GaAl3N4 (P3m1), Zn substituting for Ga, 1 in 4 by DFT (LDA) (remark: doubtful: it includes the strain energy of another functional's geometry) => substitutional energy 2.46 eV
Co2NiSi6 (I4/mmm), (100) surface, 5.7 Å film by DFT-PBE => mean nearest-neighbour distance 2.305 Å, extent of the slab's atomic coordinates along the surface normal 3.813 Å, separation of the closest pair of atoms 2.286 Å
MnPdNiAl (P4mm), (110) surface, 8.3 Å film by PET-OMat-S (machine-learned potential) => E_surf 1.43 J/m2
trigonal HfSnPtSe₆ (P3m1) by DFT-PBE => theoretical E_gap (HOMO-LUMO) 0.111 eV
WMoO6 (Pmc21), sheet, 2 layers by HSE06@PBE (remark: doubtful) => electron affinity (EA) 7.73 eV
tetragonal La₂AgCuSb₄ (P4̄m2), neutral vacant Cu site, 32 atoms/cell by DFT-PBE => mean radial displacement of the defect's first coordination shell (positive outward) -0.009 Å, maximum host-atom displacement 0.040 Å
S (P3221) by PBE+D3(BJ) (remark: doubtful) => length of lattice vector a 4.270 Å
Al2PAs (P3m1), Cd substituting for Al (site 4 of 6), 1 in 24 by r2SCAN+D3(BJ)-ATM (remark: doubtful: the moment doesn't fit the electron count, so bands are partly filled on this k-mesh) => net spin magnetisation per cell 0.555 μB, maximum local spin moment 0.058 μB